With transition-state theory on r²SCAN+rVV10, we obtain for the reaction RuCp2 → Ru(C5H5)* + C5H5* (opening one of the surface's Si-N bonds; RuCp2 = bis(cyclopentadienyl)ruthenium) on amorphous Si3N4 with 4.3 F and 4.3 NH per nm² (1.16 nm² cell, gas at 10 Pa) (remark: this method missed its lab check on sticking probabilities; a higher saddle may lie on the way; crowded by its periodic images; its edge-sharing tetrahedra may be unusually reactive; one patch of a glass that a learned potential made; the product can fall back, so it assumes a further step that takes 1 s; the saddle covers only part of the step; the slab has a lower form; with estimated vibrations) a log10 of the net rate per site in s⁻¹, ignoring competing reactions (150 °C) of -36.8, a log10 of the net rate per site in s⁻¹, ignoring competing reactions (250 °C) of -32.2, a log10 of the net rate per site in s⁻¹, ignoring competing reactions (350 °C) of -29.0 and a log10 of the net rate per site in s⁻¹, ignoring competing reactions (450 °C) of -26.8.
With transition-state theory on optB88-vdW//r²SCAN+rVV10, we obtain for the reaction Mo(CO)6 → Mo(CO)5* + CO* at a full inhibitor layer of benzotriazole (bound by benzotriazole → C6H4N3* + ½ H2; 5.0 per nm²), less one molecule per cell, on clean (100) surface of TiN (in-plane cell area 1.78 nm², pressure of the gas 10 Pa) (remark: not checked against measurements; a higher saddle may lie on the way; a structure isn't fully relaxed; with estimated vibrations) a log10 of the net rate per site in s⁻¹, ignoring competing reactions (150 °C) of -39.1, a log10 of the net rate per site in s⁻¹, ignoring competing reactions (250 °C) of -32.0 and a log10 of the net rate per site in s⁻¹, ignoring competing reactions (350 °C) of -27.9.
Calculations on the reaction Hf(NMe2)4 → Hf(NMe2)3* + NMe2* (Hf(NMe2)4 = tetrakis(dimethylamido)hafnium) at a full inhibitor layer of aniline (bound by aniline → C6H6N* + H*; 1.7 per nm²), less one molecule per cell, on amorphous HfO$_2$ with no terminating surface groups (in-plane cell area 1.19 nm², pressure of the gas 10 Pa) with transition-state theory on HSE06-D3(BJ)//r²SCAN+rVV10 (remark: not checked against measurements; from a constrained structure, not a true saddle; one patch of a glass that a learned potential made; other bonds change too; the constraint may raise the top; the reference layer relaxed to a lower form; with estimated vibrations) yield a log10 of the net rate per site in s⁻¹, ignoring competing reactions (150 °C) of 0.5, a log10 of the net rate per site in s⁻¹, ignoring competing reactions (250 °C) of 2.8 and a log10 of the net rate per site in s⁻¹, ignoring competing reactions (350 °C) of 3.9.
Calculations on the reaction MoCl5 → MoCl4* + Cl* at a full inhibitor layer of FC6H4NH2 (bound by FC6H4NH2 + OH* → C6H5NF* + H2O; 3.6 per nm²) on amorphous Al$_2$O$_3$ film surface with an areal OH density of 7.2/nm² (in-plane cell area 1.11 nm², pressure of the gas 10 Pa) with transition-state theory on rev-vdW-DF2//r²SCAN+rVV10 (remark: not checked against measurements; an unconfirmed saddle; one patch of a glass that a learned potential made; the adsorbed precursor is ionized, so this holds only at about one per cell; the product can fall back, so it assumes a further step that takes 1 s; the slab has a lower form; with estimated vibrations) yield a log10 of the net rate per site in s⁻¹, ignoring competing reactions (250 °C) of -18.6, a log10 of the net rate per site in s⁻¹, ignoring competing reactions (400 °C) of -17.6 and a log10 of the net rate per site in s⁻¹, ignoring competing reactions (550 °C) of -16.9.
Calculations on the reaction [C6H6N]* + Ru(tmm)(CO)3 → [C6H6N]Ru(tmm)(CO)2* + CO (Ru(tmm)(CO)3 = tricarbonyl(trimethylenemethane)ruthenium) at a full inhibitor layer of aniline (bound by aniline + OH* → C6H6N* + H2O; 2.7 per nm²), less one molecule per cell, on amorphous MoO3 with 4.1 OH per nm² (a model of molybdenum's native oxide) (1.46 nm² cell, gas at 10 Pa) with transition-state theory on rev-vdW-DF2//r²SCAN+rVV10 (remark: not checked against measurements; a structure isn't fully relaxed; from a constrained structure, not a true saddle; one patch of a glass that a learned potential made; with estimated vibrations) yield a log10 of the net rate per site in s⁻¹, ignoring competing reactions (150 °C) of -20.1, a log10 of the net rate per site in s⁻¹, ignoring competing reactions (250 °C) of -16.3 and a log10 of the net rate per site in s⁻¹, ignoring competing reactions (350 °C) of -13.8.
Calculations on the reaction Mo(NtBu)2(NMe2)2 → Mo(NtBu)2(NMe2)* + NMe2* (Mo(NtBu)2(NMe2)2 = bis(tert-butylimido)bis(dimethylamido)molybdenum) at a full inhibitor layer of butanethiol (bound by BuSH → C4H9S* + ½ H2; 6.1 per nm²) on clean W(110) (in-plane cell area 1.48 nm², pressure of the gas 10 Pa) with transition-state theory on rev-vdW-DF2//r²SCAN+rVV10 (remark: not checked against measurements; a surface atom is drawn up, over an unknown barrier; from a constrained structure, not a true saddle; the final products' energy is unknown; with estimated vibrations) yield a log10 of the net rate per site in s⁻¹, ignoring competing reactions (150 °C) of -112.4, a log10 of the net rate per site in s⁻¹, ignoring competing reactions (250 °C) of -92.2 and a log10 of the net rate per site in s⁻¹, ignoring competing reactions (350 °C) of -78.4.
Calculations on the reaction [C4H9S]* + Ta(NtBu)(NMe2)3 → NMe2* + [C4H9S]Ta(NtBu)(NMe2)2 (Ta(NtBu)(NMe2)3 = (tert-butylimido)tris(dimethylamido)tantalum) at a full inhibitor layer of butanethiol (bound by BuSH → C4H9S* + ½ H2; 5.7 per nm²) on clean Ru(0001) (in-plane cell area 1.57 nm², pressure of the gas 10 Pa) with transition-state theory on rev-vdW-DF2//r²SCAN+rVV10 (remark: not checked against measurements; a surface atom is drawn up, over an unknown barrier; from a constrained structure, not a true saddle; the final products' energy is unknown; with estimated vibrations) yield a log10 of the net rate per site in s⁻¹, ignoring competing reactions (150 °C) of -108.7, a log10 of the net rate per site in s⁻¹, ignoring competing reactions (250 °C) of -89.2 and a log10 of the net rate per site in s⁻¹, ignoring competing reactions (350 °C) of -75.9.
With transition-state theory on HSE06-D3(BJ)//r²SCAN+rVV10, we obtain for the reaction O-H* + MoO2Cl2 → O-MoO2Cl* + HCl at a full inhibitor layer of octylphosphonic acid (bound by OctPO3H2 + OH* → PC8H18O3* + H2O; 4.1 per nm²), less one molecule per cell, on amorphous SiO$_2$ film surface with an areal OH density of 4.1/nm² (in-plane cell area 1.45 nm², pressure of the gas 10 Pa) (remark: not checked against measurements; from a constrained structure, not a true saddle; one patch of a glass that a learned potential made; the reference layer relaxed to a lower form; the separated products may be too high; the slab has a lower form; the top may be a constrained point on the way into the layer; with estimated vibrations) a log10 of the net rate per site in s⁻¹, ignoring competing reactions (250 °C) of 1.2, a log10 of the net rate per site in s⁻¹, ignoring competing reactions (400 °C) of 0.7 and a log10 of the net rate per site in s⁻¹, ignoring competing reactions (550 °C) of 0.5.
With transition-state theory on rev-vdW-DF2//r²SCAN+rVV10, we obtain for the reaction [C2H3O2]* + Ru(PhEt)(Et-chd) → [C2H3O2]Ru(PhEt)* + Et-chd (Ru(PhEt)(Et-chd) = (1-ethyl-1,4-cyclohexadiene)(ethylbenzene)ruthenium) at a full inhibitor layer of acetic acid (bound by AcOH → C2H3O2* + ½ H2; 6.7 per nm²), less one molecule per cell, on bare Cu(111) (1.48 nm² cell, gas at 10 Pa) (remark: not checked against measurements; from a constrained structure, not a true saddle; the products lie above the transition state; with estimated vibrations) a log10 of the net rate per site in s⁻¹, ignoring competing reactions (150 °C) of -15.8, a log10 of the net rate per site in s⁻¹, ignoring competing reactions (250 °C) of -12.0 and a log10 of the net rate per site in s⁻¹, ignoring competing reactions (350 °C) of -9.4.
Calculations on the reaction [C6H6N]* + MoO2Cl2 → Cl* + [C6H6N]MoO2Cl at a full inhibitor layer of aniline (bound by aniline + OH* → C6H6N* + H2O; 3.3 per nm²) on hydroxylated hexagonal La2O3(0001), with 10.0 OH per nm² (1.20 nm² cell, gas at 10 Pa) with transition-state theory on rev-vdW-DF2//r²SCAN+rVV10 (remark: not checked against measurements; from a constrained structure, not a true saddle; other bonds change too; the constraint may raise the top; the separated products may be too high; the slab has a lower form; the surface has many forms, and lower ones may exist; with estimated vibrations) yield a log10 of the net rate per site in s⁻¹, ignoring competing reactions (250 °C) of -1.3, a log10 of the net rate per site in s⁻¹, ignoring competing reactions (400 °C) of -1.3 and a log10 of the net rate per site in s⁻¹, ignoring competing reactions (550 °C) of -1.3.
With transition-state theory on rev-vdW-DF2//r²SCAN+rVV10, we obtain for the reaction O-H* + Ru(EtCp)2 → O-Ru(EtCp)* + EtCpH (Ru(EtCp)2 = bis(ethylcyclopentadienyl)ruthenium) at a full inhibitor layer of bis(dimethylamino)dimethylsilane (bound by SiMe2(NMe2)2 + H* → SiC4H12N* + C2H7N; 1.9 per nm²) on model ruthenium native oxide, disordered RuO$_2$ on Ru(0001), OH density 3.8 per nm² (in-plane cell area 1.57 nm², pressure of the gas 10 Pa) (remark: not checked against measurements; a spectator ligand has slipped on or left its metal; its electronic state is in doubt; one patch of a glass that a learned potential made; with estimated vibrations) a log10 of the net rate per site in s⁻¹, ignoring competing reactions (150 °C) of -27.5, a log10 of the net rate per site in s⁻¹, ignoring competing reactions (250 °C) of -22.5 and a log10 of the net rate per site in s⁻¹, ignoring competing reactions (350 °C) of -19.1.
Calculations on the reaction Ru(cymene)(chd) → Ru(cymene)* + chd (Ru(cymene)(chd) = (1,3-cyclohexadiene)(p-cymene)ruthenium) on wurtzite CoO(0001) with 5.7 bridging OH per nm² (a model of cobalt's native oxide) (1.40 nm² cell, gas at 10 Pa) with transition-state theory on r²SCAN+rVV10 (remark: this method missed its lab check on sticking probabilities; a higher saddle may lie on the way; a lower path may exist; the saddle covers only part of the step; with estimated vibrations) yield a log10 of the net rate per site in s⁻¹, ignoring competing reactions (150 °C) of -8.9, a log10 of the net rate per site in s⁻¹, ignoring competing reactions (250 °C) of -7.3, a log10 of the net rate per site in s⁻¹, ignoring competing reactions (350 °C) of -6.3 and a log10 of the net rate per site in s⁻¹, ignoring competing reactions (450 °C) of -5.5.
Calculations on the reaction Ru(tmm)(CO)3 → Ru(tmm)(CO)2* + CO (Ru(tmm)(CO)3 = tricarbonyl(trimethylenemethane)ruthenium) at a full inhibitor layer of (dimethylamino)trimethylsilane (bound by SiMe3(NMe2) + H* → SiC3H9* + C2H7N; 2.8 per nm²) on hydroxylated wurtzite ZnO(0001), with 5.6 bridging OH per nm² (1.44 nm² cell, gas at 10 Pa) with transition-state theory on r²SCAN+rVV10 (remark: not checked against measurements; a structure isn't fully relaxed; from a constrained structure, not a true saddle; the final products' energy is unknown; the polar slab has an unscreened field; with estimated vibrations) yield a log10 of the net rate per site in s⁻¹, ignoring competing reactions (150 °C) of -36.3, a log10 of the net rate per site in s⁻¹, ignoring competing reactions (250 °C) of -29.6 and a log10 of the net rate per site in s⁻¹, ignoring competing reactions (350 °C) of -25.0.
Calculations on the reaction Si-H* + Ru(EtCp)2 → Si-Ru(EtCp)* + EtCpH (Ru(EtCp)2 = bis(ethylcyclopentadienyl)ruthenium) at a full inhibitor layer of butanethiol (bound by BuSH + NH2* → C4H9S* + NH3; 3.4 per nm²) on silicon (100)-(2×1) surface in which every dimer carries one NH$_2$ group and one hydrogen atom (NH$_2$ always on the same side of the row) (in-plane cell area 1.18 nm², pressure of the gas 10 Pa) with transition-state theory on rev-vdW-DF2//r²SCAN+rVV10 (remark: not checked against measurements; with estimated vibrations) yield a log10 of the net rate per site in s⁻¹, ignoring competing reactions (150 °C) of -26.1, a log10 of the net rate per site in s⁻¹, ignoring competing reactions (250 °C) of -21.7 and a log10 of the net rate per site in s⁻¹, ignoring competing reactions (350 °C) of -18.7.
Calculations on the reaction Ru(C6H6)(chd·H)* + H2 → Ru(chd·H)(H2)* + C6H6 (with the co-reactant's H-H bond parted) on amorphous WO3 with 4.1 OH per nm² (a model of tungsten's native oxide), carrying the product of O-H* + Ru(C6H6)(chd) → O-Ru(C6H6)(chd·H)* (in-plane cell area 1.46 nm², pressure of the gas 10 Pa) with transition-state theory on r²SCAN+rVV10 (remark: not checked against measurements; a higher saddle may lie on the way; a lower path may exist; an unconfirmed saddle; one patch of a glass that a learned potential made; with estimated vibrations) yield a log10 of the net rate per site in s⁻¹, ignoring competing reactions (150 °C) of -0.8, a log10 of the net rate per site in s⁻¹, ignoring competing reactions (250 °C) of 0.2, a log10 of the net rate per site in s⁻¹, ignoring competing reactions (350 °C) of 0.8 and a log10 of the net rate per site in s⁻¹, ignoring competing reactions (450 °C) of 1.4.
With transition-state theory on optB88-vdW//r²SCAN+rVV10, we obtain for the reaction O-H* + Mo(C6H6)2 → O-Mo(C6H6)(C6H6·H)* on amorphous TiO2 with 4.1 OH per nm² (1.46 nm² cell, gas at 10 Pa) (remark: r2SCAN+rVV10 missed its lab check on sticking probabilities; a lower path may exist; a structure isn't fully relaxed; an electron probably moves on adsorption; one patch of a glass that a learned potential made; the adsorbed molecule is an ion; the path was followed in a higher electronic state; the product can fall back, so it assumes a further step that takes 1 s; with estimated vibrations) a log10 of the net rate per site in s⁻¹, ignoring competing reactions (150 °C) of -5.5, a log10 of the net rate per site in s⁻¹, ignoring competing reactions (250 °C) of -2.3, a log10 of the net rate per site in s⁻¹, ignoring competing reactions (350 °C) of -2.8 and a log10 of the net rate per site in s⁻¹, ignoring competing reactions (450 °C) of -4.1.